Calculated properties

r²SCAN gives Sr2HfZrO6 (Cm) a me* of 0.49 mₑ.
r²SCAN gives tetragonal AgInSnS₄ (I-4, #82) a me* of 0.22 mₑ.
LDA gives cubic MgCuP (F-43m, #216) a me* of 0.46 mₑ.
TPSS gives Mg6Te5S (P31m) a me* of 0.21 mₑ.